{"formula": "Hf₅MgN₆(010) surface", "sg": "C2/m, monoclinic", "case": "9.5 Å film", "xc": "BEEF-vdW", "remark": "doubtful: it includes the strain energy of another functional's geometry", "surface energy σ [J/m^2]": 3.08}
{"formula": "CoPSe(100) surface", "sg": "P2₁/c, monoclinic", "case": "16.6 Å film", "xc": "r²SCAN", "surface energy σ [J/m^2]": 0.61}
{"formula": "ZnCd₂Se₃(11-20) surface", "sg": "P3m1, trigonal", "case": "8.4 Å film", "xc": "r²SCAN", "surface energy σ [J/m^2]": 0.33}
{"formula": "SnZr₈(110) surface", "sg": "I4/mmm, tetragonal", "case": "20.4 Å film", "xc": "PBEsol", "surface energy σ [J/m^2]": 1.83}
{"formula": "SnGa₂In(101) surface", "sg": "P4/nmm, tetragonal", "case": "4.1 Å film", "xc": "r²SCAN", "remark": "doubtful: it includes the strain energy of another functional's geometry", "surface energy σ [J/m^2]": 0.30}
{"formula": "PtMg₂(101) surface", "sg": "I4/mcm, tetragonal", "case": "14.7 Å film", "xc": "r²SCAN+SOC", "surface energy σ [J/m^2]": 1.24}
{"formula": "Sn₂In₃PdCa₃(10-10) surface", "sg": "P-62m, hexagonal", "case": "19.6 Å film", "xc": "SevenNet-l3i5 (machine-learned potential)", "surface energy σ [J/m^2]": 0.50}
{"formula": "BaCuBSe3", "sg": "C2/m", "case": "(001) surface, 21.2 Å film", "xc": "r²SCAN", "surface energy σ [J/m^2]": 0.16}
{"formula": "NbTi₂Si₆(001) surface", "sg": "C222, orthorhombic", "case": "13.1 Å film", "xc": "PBEsol", "surface energy σ [J/m^2]": 2.19}
{"formula": "Ir2RhAl8", "sg": "Immm", "case": "(001) surface, 5.7 Å film", "xc": "r²SCAN+SOC", "remark": "doubtful: it includes the strain energy of another functional's geometry", "surface energy σ [J/m^2]": 1.82}
{"formula": "YScN2", "sg": "I41/amd", "case": "(001) surface, 11.6 Å film", "xc": "LDA", "surface energy σ [J/m^2]": 1.33}
{"formula": "La₆CSb₂(111) surface", "sg": "Fm-3m, cubic", "case": "17.3 Å film", "xc": "MACE-MPA-0 (machine-learned potential)", "surface energy σ [J/m^2]": 0.45}
{"formula": "In₄Rh₅Mn(110) surface", "sg": "P4/mmm, tetragonal", "case": "4.5 Å film", "xc": "HSE03", "remark": "doubtful: it includes the strain energy of another functional's geometry", "surface energy σ [J/m^2]": 1.45}
{"formula": "Ru₄NbY₃(110) surface", "sg": "P4/mmm, tetragonal", "case": "9.3 Å film", "xc": "r²SCAN", "surface energy σ [J/m^2]": 1.75}
{"formula": "W₃Ta₄(010) surface", "sg": "Cm, monoclinic", "case": "6.4 Å film", "xc": "PBEsol", "surface energy σ [J/m^2]": 3.69}
{"formula": "CoRuP2", "sg": "P21/m", "case": "(001) surface, 11.5 Å film", "xc": "r²SCAN+rVV10", "surface energy σ [J/m^2]": 2.03}